rev-vdW-DF2 gives atomic Ru adsorbed on Ru/Si-terminated CsCl-type RuSi(110) (remark: this method missed its lab check) a formation energy referenced to solid Ru of 1.86 eV.
HISS predicts that near-interfacial H_i defect in an a-Al2O3/a-InGa3Zn2O8 stack (3.0 Å from interface 2 in a-InGa3Zn2O8, bonded to 1 O for q = +1 and to 1 Ga + 1 In for q = -1, E_F at the VBM of a-InGa3Zn2O8, relative to H2 molecules) (remark: one site in one model; its depth differs with its charge; not checked against measurements) has a ΔE_f, charge state +1 of -3.83 eV.
RPBE//rev-vdW-DF2 predicts that the NHN adsorbate on Ni(111) (remark: the same calculation in rev-vdW-DF2 missed its lab check) has a formation energy (reference species: NH3(g), H2(g)) of 2.41 eV.
r²SCAN+rVV10//rev-vdW-DF2 predicts that the Si-terminated HfSi(210) slab with CH2NH2 adsorbed (bulk axes b < c < a) (remark: the same calculation in rev-vdW-DF2 missed its lab check) has a ΔE_f (vs. CH4(g), NH3(g), H2(g)) of 0.59 eV.